Calculated properties

crystal	symmetry	system	theory	remark	result
a-In–Ga–Zn–O with cation ratio In:Ga:Zn = 1:4:1	-	mean spectrum of 8 random O atoms, defect-free, quenched sample 7, 1 eV broadening, energy scale calibrated to ZnO's measured peak	LAK with a full core hole on r²SCAN geometries	not checked against measurements; a learned potential made the glass	σ_peak of the O K-edge absorption (single peak) 0.94 Mb
c-BN	-	oxygen dopant on a nitrogen site adjacent to the boron vacancy, charge +1, spin 3/2, about C3v symmetry, nucleus: B with 4 N at 1.53 to 1.57 Å, 1.53 Å from the atom with the most spin, mean of 3 alike	PBEsol on HSE06 geometries	a state with opposed spins is lower; not HSE06's ground state	isotropic hyperfine parameter a for ¹¹B -5.05 MHz; ¹¹B anisotropic hyperfine constant b (A∥ = a + 2b) 0.87 MHz; boron-11 quadrupole coupling constant (QCC) 0.33 MHz; spin-up minus spin-down electron count in the atom's Voronoi cell 0.001 electrons
elementary step H₂* → 2 H* on the Al/Ir-terminated (110) surface of IrAl bearing 2.9 preadsorbed N(CH₃)₂ per nm²	-	1.02 nm² cell	RPBE//rev-vdW-DF2	not checked against measurements	ΔE_rxn (species adsorbed separately) -1.23 eV
a-In–Ga–Zn–O with cation ratio In:Ga:Zn = 2:3:1	-	Ga atom (bonded to 4 O; 3.42 Å from the defect) at an O vacancy (charge 0; the missing O was bonded to 2 Ga and 1 Zn; nearest metals Ga at 1.6 Å, Ga at 1.7 Å, Zn at 2.7 Å, Ga at 3.4 Å and Zn at 3.5 Å)	LAK on r²SCAN geometries	such values missed their lab check; a learned potential made the glass	⁷¹Ga quadrupole coupling constant (C_Q) 10.1 MHz
hydroxylated monoclinic HfO₂(1̄11) surface (2.3 terminal OH/nm², 2.3 bridging OH/nm²)	-	O atom (bonded to C and Ti, and to Hf of the surface; one of 2 alike) of intact adsorbed Ti(OiPr)4, coverage 0.57 per nm²	r²SCAN+rVV10	-	d_O-C 1.44 Å; d_O-Ti 2.00 Å; length of the O-Hf bond to the substrate 2.19 Å; height along the surface normal, measured from the adsorbate-free slab's topmost heavy atom 0.4 Å
β-Si₃N₄(0001) with 6.0 NH₂/nm² and 6.0 NH/nm²	-	band of the Si-N stretch of NH2 bonded to Si (mixed with the motion of the slab's own bonds; the higher in wavenumber of 2 such; 2 modes per cell) at the reacting site after the step Ru(chd)(CO)3 → Ru(chd)(CO)2* + CO (chd = 1,3-cyclohexadiene), 1.5 nm² cell	rev-vdW-DF2	the product may have lower forms	mean bond length ⟨r⟩ of the stretching bonds 1.724 Å
luzonite-type Ga₃AlAs₄	-	rhenium dopant on a gallium site, an ordered alloy	r²SCAN with HSE06 band edges	such peaks were too low in GaN	PL peak position for radiative electron capture by the +1 charge state 1.12 eV
reaction NiCp(NO)* → Ni(cyclo[CCHCHCHCH])(NO)* + H* on Al/Ni-terminated NiAl(110) precovered with 6.4 CH3 per nm²	-	0.94 nm² cell	rev-vdW-DF2	this method missed its lab check on clean surfaces' barriers; the layer rearranges into a higher form than its reference, and a lower one may exist	barrier height from the adsorbed reactant to the transition state 2.23 eV; TS energy vs. gas-phase reactant 0.59 eV; transition-state destabilisation relative to the clean surface, both energies referenced to the gas (positive = less stable) 1.16 eV
amorphous InGaZnO₄ with a low mass density of 5.53 g cm⁻³	-	O atom (bonded to 1 In and 2 Ga; 3.47 Å from the defect) at two interstitial H from a split H2 (charge 0; as one H on metal and a hydroxyl; the metals nearest to either H are Zn at 1.7 Å, Zn at 1.7 Å, Zn at 2.3 Å, Ga at 2.4 Å and Ga at 2.6 Å)	r²SCAN	not checked against measurements; a learned potential made the glass; with the core hole its sign may differ	initial-state O 1s binding energy relative to the average for oxygen in the defect-free film -0.01 eV; change in the atom's initial-state O 1s binding energy on introducing the defect -0.12 eV
splitting of the silicon model compound Si(OH)₃-Si(SiH₃)₃ at the Si-Si bond by the OH⁻ anion in water	-	3 further explicit waters, etchant at 1 mol/L, associative path	r²SCAN-D4/SMD//B3LYP-D4	this method missed its lab check; in ωB97M-V/SMD it lies below a neighboring minimum, so is no barrier from that side	Gibbs free energy of TS2 (Si–Si bond cleavage) relative to the separated reactants at 25 °C 3.8 kJ mol⁻¹
reaction of Ti(C₆H₆)₂(g) with 2 SiH₄(g) to give TiSi₂(s), C₆H₆(g), 3 C₂H₂(g) and 4 H₂(g)	-	-	RPBE//rev-vdW-DF2	this method missed its lab check, putting depositions too far uphill	ΔE_el for the reaction 4.60 eV; reaction free energy at 200 °C with each gas at 1 bar 0.91 eV; reaction free energy at 300 °C with each gas at 1 bar 0.21 eV; reaction free energy at 400 °C with each gas at 1 bar -0.49 eV
regular Si-Si bond with added H and OH near the interface of Si4O5N2 on Si(001)	-	1.0 Å into the Si from interface 1	HSE	one site in one model; a lower structure may be missing; not checked against measurements	E_pass with H₂ and O₂ molecules, E_F at midgap of Si, negative means exothermic -3.14 eV; passivation reaction energy (negative if exothermic) from H2O (Fermi level at mid-gap of Si) -0.53 eV
OH-terminated α-quartz SiO₂(0001) (9.7 geminal silanols/nm²)	-	etch step (*O)2Si(OH)2 + HCl(g) + H2O(g) → (*O)2SiCl(OH) + H2O(g) + H2O(g) (HCl replacing OH, with H2O as the proton's relay), 1.44 nm² cell	ωB97M-V//r²SCAN+rVV10 with a CCSD(T) cluster correction	not checked against measurements	reaction energy ΔE = E(separated products) − E(separated reactants) 0.52 eV; ΔE from separated reactants to adsorbed products, prior to desorption -0.14 eV; co-desorption energy of the two gaseous products 0.66 eV
an N vacancy near the interface of amorphous Al2O3 on amorphous Si3N4	-	4.1 Å into the amorphous Si3N4 from interface 2, at a site bonded to 2 Si	r²SCAN	one site in one model; shallow levels aren't counted	stable charge state q at E_F = E_V (amorphous Si₃N₄) 1 e; stable charge state at the CBM of amorphous Si₃N₄ -1 e
the reaction CH2CH2I* + O* → CH2ICH* + OH* on W(110)	-	-	RPBE//rev-vdW-DF2	the path's real top is probably higher; only an estimate, as no saddle converged; the top lies below the separated reactants or products	activation energy relative to the separately adsorbed reactants 0.73 eV
initially bare Mo(100), then modified (added S: 5.1 per nm²)	-	recoil ejection of Mo from the surface, kick along the outward normal to the Mo atom, which has 9 Mo-Mo and 2 Mo-S bonds to the surface and lies 1.06 Å below the highest atom, 0.79 nm² cell at 0 K, one trajectory after a recoil of 7.681 eV	r²SCAN molecular dynamics	-	rise in potential energy 14.66 fs into the simulation 1.12 eV; rise in potential energy 27.67 fs into the simulation 2.33 eV; rise in potential energy 45.41 fs into the simulation 3.37 eV; rise in potential energy 65.81 fs into the simulation 4.49 eV; rise in potential energy 85.69 fs into the simulation 5.15 eV; rise in potential energy 115.42 fs into the simulation 5.83 eV
the aqueous cleavage of the Si-Si bond of SiH3-SiH3 (a cluster model of silicon) by HF2⁻	-	1 further explicit water, etchant at 1 mol/L, associative path	LC-ωPBE-D3(BJ)/SMD//B3LYP-D4	this method missed its lab check; the change with temperature is unreliable; with so few waters the barrier may be far off	log10 of the Eyring rate constant per bond (s⁻¹) at 80 °C and 1 M etchant -4.7
reaction Rh(hfac)(CO)2* + O* → Rh(CF3C(O)CC(CF3)O)(CO)2* + OH* on Rh(111) precovered with 7.6 O per nm²	-	1.57 nm² cell, hfac: hexafluoroacetylacetonate	rev-vdW-DF2	this method missed its lab check on clean surfaces' barriers; the layer has a lower arrangement that the search missed; the barrier may be too high, as the path starts above the reactants' lowest state; the layer rearranges into a higher form than its reference, and a lower one may exist; the search may have missed a lower arrangement of the layer; the clean surface's cell may differ in width	transition-state destabilisation relative to the clean surface, both energies referenced to the gas (positive = less stable) 3.06 eV
NiSi	Pnma	bismuth impurity atoms dissolved, rich limits set by the pure elements or spontaneous vacancies, ignoring other compounds	RPBE on r²SCAN geometries	the same calculation in r2SCAN missed its lab check	activation energy for Si-vacancy-mediated diffusion at equilibrium under Ni-rich conditions, referenced to the most stable site 1.26 eV; activation energy for Si-vacancy-mediated diffusion at equilibrium under Si-rich conditions, referenced to the most stable site 2.18 eV
m-ZrO₂	-	tin dopant on a zirconium site, net spin 1 μB at charge +1 and 0 μB at charge 0	HSE	such energies were too low in their lab check	classical (Franck-Condon) emission energy for radiative electron capture at charge +1 3.78 eV
HfO₂:La (Pca2₁, La on 12.5% of cation sites, 3.12% of O sites vacant for charge balance), dopants filling adjacent (010) cation planes in turn	-	stress-free, Hf28La4O62 cell, single domain, axis 1 the long one and 3 along the polarization as counted from fluorite	r²SCAN+rVV10	not checked against measurements	piezoelectric stress constant e33 -1.53 C m⁻²; piezoelectric stress constant e31 -1.39 C m⁻²; piezoelectric stress constant e32 -1.59 C m⁻²; piezoelectric stress constant e15 -0.18 C m⁻²; piezoelectric stress constant e24 0.43 C m⁻²
initially bare wurtzite ZnO(101̄0) after O → 2 Br substitution of 1.5 O per nm²	-	removal of one surface atom as ZnBr2(g), 1.34 nm² cell	rev-vdW-DF2//r²SCAN+rVV10	not checked against measurements; a rebuilt layer, which a real surface needn't reach; an upper bound	lowest removal energy found among the sites, with any ligands supplied by the surface 2.55 eV
bare TiC(100)	-	ordered monolayer of the thiol C18H38S (R-SH → RS* + ½ H2, R = octadecyl), 5.36 molecules per nm², 1 per cell	optB88-vdW on rev-vdW-DF2 geometries	this kind of calculation missed its lab check; such changes were mostly too negative; noisy by about 0.05 eV	WF shift vs. uncoated substrate -2.10 eV
hydroxyl-terminated beta-Ga₂O₃ (010) surface carrying 5.8 OH/nm² at terminal sites and 5.8 OH/nm² at bridging sites	-	C atom (in CH3Ga; bonded to 3 H and Ga) of the adsorbed product of the step O-H* + O-GaMe2* → (O)2GaMe* + CH4 (earlier: GaMe3 binds at O-H and loses Me as CH4), coverage 0.73 per nm²	PBEsol ΔSCF on r²SCAN+rVV10 geometries	not checked against measurements; the product may have lower forms	C 1s XPS chemical shift vs. gas-phase Ga(CH3)3 (C bonded to 3 H and Ga) -1.11 eV